Crystal; Space group; System; Method; Remark; Result
TiSi; Pnma; randomly placed Ti vacancies, 3.1 per 100 lattice sites, or 6% of the Ti sites, atoms at rest, averaged over directions; PBEsol + Kubo-Greenwood; "not checked against measurements; may be somewhat high, as the method gives the perfect crystal a resistivity too; the host has few or slow carriers, so it may be off severalfold"; "residual (zero-temperature) resistivity 148 μΩ-cm; residual resistivity per unit defect concentration 47 μΩ cm per % of sites"
CoSi (cobalt monosilicide); P213; carbon atoms inserted at random interstitial positions, c = 6.2/100 per lattice site, no phonons, direction-averaged; PBEsol + Kubo-Greenwood; "not checked against measurements; unreliable and perhaps mostly an artifact, as the method gives even the perfect crystal a sizable resistivity; the host has few or slow carriers, so it may be off severalfold; the interstitials may not be on their most stable site; another site could change it twofold or more; a cell changed shape, which a film might not allow; not fully relaxed"; "residual (zero-temperature) resistivity 368 μΩ-cm; residual resistivity per unit defect concentration 59 μΩ cm per % of sites"
Mo3Si (trimolybdenum silicide); Pm-3n; site-exchange disorder, S_LRO = 0.50, versus 1 for the ordered crystal and 0 for random site occupancy, static ions, orientational average; r2SCAN + Kubo-Greenwood on PBEsol geometries; not checked against measurements; residual (zero-temperature) resistivity 103 μΩ-cm
RhSi; P213; randomly placed Rh vacancies, 6.2 per 100 lattice sites, or 12% of the Rh sites, atoms at rest, averaged over directions; PBEsol + Kubo-Greenwood; "not checked against measurements; the true value may be far higher, owing to localization; may be somewhat high, as the method gives the perfect crystal a resistivity too; the host has few or slow carriers, so it may be off severalfold"; "residual (zero-temperature) resistivity 339 μΩ-cm; residual resistivity per unit defect concentration 54 μΩ cm per % of sites"
TaN (tantalum nitride); Fm-3m; random substitution of tantalum by aluminum, Ta-site fraction 12%, overall site fraction 5.8/100, no phonons, direction-averaged; r2SCAN + Kubo-Greenwood on PBEsol geometries; "not checked against measurements; may be somewhat high, as the method gives the perfect crystal a resistivity too; the perfect host distorts too; part may come from the host's own distortion"; "residual (zero-temperature) resistivity 81.7 μΩ-cm; residual resistivity per unit defect concentration 14 μΩ cm per % of sites"
NiSi; Pnma; antisite disorder, long-range order parameter 0.75, where 1 is ordered and 0 random, atoms at rest, averaged over directions; r2SCAN + Kubo-Greenwood on PBEsol geometries; "not checked against measurements; the lattice partly rebuilt itself on relaxing; a cell changed shape, which a film might not allow; not fully relaxed"; residual (zero-temperature) resistivity 109 μΩ-cm
WSi2 (tungsten disilicide); I4/mmm; carbon atoms inserted at random interstitial positions, c = 3.2/100 per lattice site, no phonons, direction-averaged; LDA + Kubo-Greenwood on PBEsol geometries; "not checked against measurements; the extrapolation to zero broadening is over 20% unsure; the cells have too few levels near the Fermi level for a sure extrapolation; the host has few or slow carriers, so it may be off severalfold; the interstitials may not be on their most stable site; another site could change it twofold or more"; "residual (zero-temperature) resistivity 108 μΩ-cm; residual resistivity per unit defect concentration 34 μΩ cm per % of sites"
TiN (titanium nitride); Fm-3m; random substitution of nitrogen by chlorine, N-site fraction 24%, overall site fraction 12.0/100, no phonons, direction-averaged; LDA + Kubo-Greenwood on PBEsol geometries; not checked against measurements; "residual (zero-temperature) resistivity 114 μΩ-cm; residual resistivity per unit defect concentration 9.5 μΩ cm per % of sites"
Ti3Al (trititanium aluminide); P63/mmc; random substitution of aluminum by titanium, Al-site fraction 25%, overall site fraction 6.2/100, no phonons, direction-averaged; r2SCAN + Kubo-Greenwood on PBEsol geometries; "not checked against measurements; unreliable and perhaps mostly an artifact, as the method gives even the perfect crystal a sizable resistivity; the host has few or slow carriers, so it may be off severalfold"; "residual (zero-temperature) resistivity 154 μΩ-cm; residual resistivity per unit defect concentration 25 μΩ cm per % of sites"
Al (aluminum); Fm-3m; random substitution of aluminum by phosphorus, c = 12.0/100 per lattice site, no phonons, direction-averaged; PBEsol + Kubo-Greenwood; not checked against measurements; "residual (zero-temperature) resistivity 26.1 μΩ-cm; residual resistivity per unit defect concentration 2.2 μΩ cm per % of sites"
Ru (ruthenium); P63/mmc; boron atoms inserted at random interstitial positions, c = 6.2/100 per lattice site, no phonons, direction-averaged; r2SCAN + Kubo-Greenwood on PBEsol geometries; not checked against measurements; "residual (zero-temperature) resistivity 17.9 μΩ-cm; residual resistivity per unit defect concentration 2.9 μΩ cm per % of sites"
CuAl2 as a non-crystalline solid; -; static configuration from a melt quench; r2SCAN + Kubo-Greenwood on PBEsol geometries; "this method missed its lab check on glasses; a learned potential made the glass"; ρ(T → 0) 38.5 μΩ-cm
Al3Li; Pm-3m; random vacancies on the Al sublattice, Al-site fraction 8%, overall site fraction 5.8/100, no phonons, direction-averaged; r2SCAN + Kubo-Greenwood on PBEsol geometries; not checked against measurements; "residual (zero-temperature) resistivity 28.1 μΩ-cm; residual resistivity per unit defect concentration 4.9 μΩ cm per % of sites"
TiSi2 (titanium disilicide); Fddd; random substitution of silicon by carbon, Si-site fraction 4%, overall site fraction 2.9/100, no phonons, direction-averaged; LDA + Kubo-Greenwood on PBEsol geometries; not checked against measurements; "residual (zero-temperature) resistivity 29.5 μΩ-cm; residual resistivity per unit defect concentration 10 μΩ cm per % of sites"
Ru2Al3; I4/mmm; oxygen atoms inserted at random interstitial positions, c = 3.0/100 per lattice site, no phonons, direction-averaged; PBEsol + Kubo-Greenwood; "not checked against measurements; the extrapolation to zero broadening is over 20% unsure"; "residual (zero-temperature) resistivity 51.6 μΩ-cm; residual resistivity per unit defect concentration 17 μΩ cm per % of sites"
RuAl (ruthenium aluminide); Pm-3m; nitrogen atoms inserted at random interstitial positions, c = 2.8/100 per lattice site, no phonons, direction-averaged; r2SCAN + Kubo-Greenwood on PBEsol geometries; not checked against measurements; "residual (zero-temperature) resistivity 10.9 μΩ-cm; residual resistivity per unit defect concentration 3.9 μΩ cm per % of sites"
RuSi (ruthenium monosilicide); Pm-3m; random substitution of ruthenium by silicon, Ru-site fraction 6%, overall site fraction 2.8/100, no phonons, direction-averaged; LDA + Kubo-Greenwood on PBEsol geometries; "not checked against measurements; the extrapolation to zero broadening is over 20% unsure"; "residual (zero-temperature) resistivity 22.2 μΩ-cm; residual resistivity per unit defect concentration 7.8 μΩ cm per % of sites"
Ir20Al80 as a non-crystalline solid; -; static configuration from a melt quench; LDA + Kubo-Greenwood on PBEsol geometries; "the same calculation in r2SCAN missed its lab check on glasses; a learned potential made the glass"; ρ(T → 0) 163 μΩ-cm